First-principles data

Formula & Space group & System & Theory & Remark & Overall reaction energy per atom removed [eV] \\
\hline
fluorinated rutile SnO2(110) slab with 9.3 surface F per nm² & - & reaction Sn* + 4 F* + 3 Hdmae(g) → Sn vacancy + SnF(dmae)3(g) + 3 HF(g) (dmae = 2-dimethylaminoethoxide) at a top Sn atom (originally bonded to 5 O and 1 F), periodic surface cell, 1.29 nm² in area & r2SCAN+rVV10 & this method missed its lab check on which materials etch; sensitive to the slab's thickness & 5.14 \\
β-ZrF4(100) slab with one ZrF4 unit added & - & reaction Zr* + 4 F* + THF(g) → ZrF4(THF)(g) at the added Zr atom (originally bonded to 6 F), periodic surface cell, 1.54 nm² in area & RPBE//r2SCAN+rVV10 & not checked against measurements & -0.69 \\
sixfold-coordinated site on ScF3(100) & - & reaction Sc* + 3 F* + 2 Si(CH3)3(OCH3)(g) → Sc vacancy + ScF(OCH3)2(g) + 2 SiF(CH3)3(g) at a top Sc atom (originally bonded to 6 F), periodic surface cell, 1.62 nm² in area & r2SCAN+rVV10 & this method missed its lab check on which materials etch; includes a rearrangement of the surface; the vacancy's form may be peculiar to r2SCAN+rVV10 & 4.52 \\
GaF3(01-12) at its fivefold site & - & reaction Ga* + 3 F* + HBr(g) → Ga vacancy + GaF2Br(g) + HF(g) at a top Ga atom (originally bonded to 5 F), periodic surface cell, 2.01 nm² in area & r2SCAN+rVV10 & this method missed its lab check on which materials etch & 4.19 \\
SnF4 bulk phase & I4/mmm & etch reaction SnF4(s) + Hdmae(g) → SnF3(dmae)(g) + HF(g) (dmae = 2-dimethylaminoethoxide) & RPBE//r2SCAN+rVV10 & only r2SCAN+rVV10 has a lab check's verdict & -0.07 \\
(100) HfF4 with one additional HfF4 unit & - & reaction Hf* + 4 F* + 2 H2(g) → HfH2F2(g) + 2 HF(g) at the added Hf atom (originally bonded to 6 F), periodic surface cell, 1.52 nm² in area & rev-vdW-DF2//r2SCAN+rVV10 & r2SCAN+rVV10 missed its lab check on which materials etch & 5.76 \\
fluorinated m-HfO2(-111) with 18.3 F/nm² & - & reaction Hf* + 4 F* + 2 NH3(g) → Hf vacancy + HfF4(NH3)2(g) at a top Hf atom (originally bonded to 6 F; already out on the surface, 6.3 Å from its lattice site), after surface restructuring, in a cell of 1.31 nm² & HSE06-D3(BJ)//r2SCAN+rVV10 & not checked against measurements; the surface has many rebuilt forms, and lower ones may exist; the surface is metastable, as it has a lower form & 0.56 \\
alpha-AlF3 (01-12) slab with one surplus AlF3 formula unit on the surface & - & reaction Al* + 3 F* + 3 NH3(g) → Al(NH2)3(g) + 3 HF(g) at the added Al atom (originally bonded to 5 F), periodic surface cell, 1.92 nm² in area & r2SCAN+rVV10 & this method missed its lab check on which materials etch & 6.57 \\